DFT results

mBJ run on Ag6AsPO8 [R3, no. 146] finished: directionally averaged hole effective mass (harmonic mean) = 2.529 m0
HISS run on Ag2GaBS4 [I-4, no. 82], (100) slab, 5.5 Å thick finished: calculated smallest direct gap = 3.137 eV
HSE run on RaMn2O3 [C2/m], neutral F interstitial, 36-atom cell finished: largest host-atom relaxation distance = 0.536 Å
GGA-PBEsol run on Ca4Pd3AuAl4Ge4 [R3m] finished: DOS near EF (about ±0.4 eV) = 0.406 states/eV per atom
HSE run on Sc3Rh4Zn [R-3m, no. 166], Lu substituting for Sc (Lu(Sc)) (14-fold site), site fraction 1/12 (remark: doubtful: the k-mesh, or the interpolation on it, may be too coarse) finished: DOS near EF (about ±0.4 eV) = 0.243 states/eV per atom
r²SCAN+D3(BJ) run on ScTeI [P3m1], sheet, 1 layer finished: ⟨dNN⟩ = 2.900 Å, distance between the outermost atomic planes = 3.428 Å, a-axis length = 4.119 Å
vdW-DF3-opt1 run on HfAuCuIn, (110) slab, approx. thickness 9 Å, Ni instead of the outermost Cu finished: work function Φ = 4.50 eV
PBEsol+DMFT run on ZrTiZn4 [F-43m, no. 216] finished: maximum long-time d-shell magnetic moment in the paramagnetic phase = 1.135 μB, max. instantaneous d moment = 1.979 μB
r²SCAN+D3(BJ) run on MgY4Ga3 [P4/mmm, no. 123], neutral Y-on-Ga antisite (Y(Ga)) (site 1 of 3), 32 atoms per supercell finished: DOS near EF (about ±0.4 eV) = 0.742 states/eV per atom
r²SCAN run on HfZrCS [R3m, no. 160], (11-20) slab, 10.1 Å thick finished: DOS near EF (about ±0.2 eV) = 0.385 states/eV per atom
HSE run on Pd8SbP2 [C2/m, no. 12], (100) slab, 7.1 Å thick (remark: doubtful: it includes the strain energy of another functional's geometry) finished: surface energy per unit area = 1.09 J/m2
r²SCAN+D3(BJ)-ATM run on SrTiVO5 [C2/c, no. 15], Rb substituting for Sr (Rb(Sr)), site fraction 1/4 (remark: doubtful: the cells may differ in a second way, such as a distortion that only some of them made, so their differences needn't come from the stated change) finished: DOS near EF (about ±0.4 eV) = 0.140 states/eV per atom, electron spin polarization in an energy window around EF = 91.36 %, highest spin moment of any atom = 0.987 μB
HSE06+D3 run on Sn2PtS6 [C2/m, no. 12], isolated sheet, 1L finished: ionisation energy = 6.98 eV
PET-OMat-S (machine-learned potential) run on Sc5RhIn4 [P4/mmm, no. 123] finished: mean atomic volume = 21.5 Å³/atom
GGA-PBEsol run on Sn3Si5C6Ge2 [P1], Sb substituting for Si (site 5 of 5), 1 in 10 (remark: doubtful: the cells may differ in a second way, such as a distortion that only some of them made, so their differences needn't come from the stated change) finished: ΔE_sub = 1.18 eV
r²SCAN run on InAl3Sb4 [Cm, no. 8] finished: mean atomic volume = 30.8 Å³/atom